{"formula": "the reaction Cu(P(CH3)3)(acac)(g) + 3/2 [AlCl3]2(g) + 7/2 H2(g) → CuAl2(s) + Al(acac)Cl2(g) + P(CH3)3(g) + 7 HCl(g)", "case": "acac: acetylacetonate", "xc": "RPBE//rev-vdW-DF2", "remark": "this method missed its lab check, putting depositions too far uphill", "electronic reaction energy [eV]": 5.43, "reaction free energy with each gas at 1 bar (200 °C) [eV]": 3.31, "reaction free energy with each gas at 1 bar (300 °C) [eV]": 2.89, "reaction free energy with each gas at 1 bar (400 °C) [eV]": 2.47}
{"formula": "non-crystalline In-Zn oxide of metal composition In:Zn = 1:3", "case": "O atom (bonded to 1 In and 3 Zn; 3.23 Å from the defect) at an O vacancy (charge 0; the missing O was bonded to 1 In and 3 Zn; nearest metals Zn at 1.7 Å, In at 1.9 Å, Zn at 2.1 Å, Zn at 2.4 Å and Zn at 3.2 Å)", "xc": "HSE06 on r2SCAN geometries", "remark": "such values missed their lab check; a learned potential made the glass; it may ionize in a larger cell; the sign means little, as η is near 1", "quadrupole coupling C_Q of ¹⁷O [MHz]": 1.62}
{"formula": "amorphous InGaZnO₄ (a-InGaZnO₄)", "case": "In atom (bonded to 5 O; to 6 O without the defect; 2.73 Å from the defect) at interstitial H (charge +1; as a hydroxyl; nearest metals Ga at 2.5 Å, In at 2.6 Å, In at 2.7 Å, In at 2.9 Å and Ga at 2.9 Å)", "xc": "r2SCAN", "remark": "not checked against measurements; a learned potential made the glass; includes a lasting rearrangement of the glass; without the cell's charged background, about 0.2 eV higher per unit of positive charge; with the core hole its sign may differ", "initial-state In 1s binding-energy shift (relative to its element's mean in the defect-free film) [eV]": -0.32, "initial-state In 1s binding-energy shift (relative to the same atom without the defect) [eV]": -0.26}
{"formula": "α-cristobalite SiO2(101) with 4.9 single silanols per nm²", "case": "reaction O-Hf(OMe)3* + H → O-Hf(OMe)2* + MeOH (ligand's removal by a hydrogen atom; following O-H* + Hf(OMe)4 → O-Hf(OMe)3* + MeOH; the grafted Hf is bonded to one O and one OH of the surface), 1.63 nm² cell", "xc": "r2SCAN+rVV10", "remark": "not checked against measurements", "activation barrier (from the adsorbed state) [eV]": 0.44, "transition-state energy (relative to the separated reactants) [eV]": 0.28, "reverse barrier (from the adsorbed products) [eV]": 0.26, "overall barrier (largest rise from any state to a later one, desorption included) [eV]": 0.96}
{"formula": "Os2Al3", "sg": "I4/mmm", "case": "Al vacancy, the 2a Al site", "xc": "LAK + defect scattering theory", "remark": "not checked against measurements; spin-orbit coupling would change it", "residual resistivity in the dilute limit (averaged over directions) [μΩ cm per at.%]": 40.6}
{"formula": "gas-phase reaction NbBr4 → NbBr3 + Br", "xc": "optB88-vdW//PBE0-D3(BJ)", "remark": "not checked against measurements", "reaction enthalpy at 298 K [kJ/mol]": 358.5}
{"formula": "Cu(100) with one Cu atom 1.8 Å below the surface replaced by Ti", "xc": "r2SCAN+rVV10 on rescaled rev-vdW-DF2 geometries", "remark": "the same calculation in rev-vdW-DF2 missed its lab check on pure metals", "substitution energy (Ti taken from solid Ti, Cu returned to solid Cu) [eV]": 0.07, "segregation energy (from the like site 5.4 Å deep, negative if this site is favored) [eV]": -0.10}
{"formula": "3C-SiC", "sg": "#216", "case": "Cr interstitial defect", "xc": "DD-RSH-CAM", "remark": "a lower state may be missing; a charge may not be stable; a further charge may be stable; this method missed its lab check", "highest stable charge [e]": 3}